Formula  Symmetry  Case  Functional  Remark  Result
ordered InAs0.2Sb0.8  #12  neutral V_Sb center (site 2 of 2), 30-atom supercell, elemental reference states  HSE06  doubtful: it includes the strain energy of another functional's geometry  formation energy 0.42 eV
Y2PtCu4Ga3  #115  neutral Ga_Y center, calculated in a cell of 30 atoms  BEEF-vdW  -  average DOS within approximately ±0.4 eV of the Fermi level 0.489 states/eV per atom
Fe3Ge2  #166  (10-11) surface plane, 16.7 Å thin film  PBEsol  -  net spin moment 1.00 μB per atom
HfZrCN  #156  neutral V_Hf center (next to 3 C and 3 N), 32-atom supercell, elemental reference states  HSE06  doubtful: it includes the strain energy of another functional's geometry  formation energy 7.29 eV
KGdTe2  R-3m  (10-10) surface, 7.7 Å film  HSE06  -  calculated energy band gap 0.85 eV
Ru2NiAl3  #123  (110) surface plane, 4.2 Å thin film  HSE06  -  vacuum work function 4.74 eV
Ti2TaNi  #123  (110) surface plane, 4.2 Å thin film  PBEsol  -  average DOS within approximately ±0.2 eV of the Fermi level 1.660 states/eV per atom
LaRhP  #109  -  r²SCAN+SOC  -  formation energy -1.40 eV/atom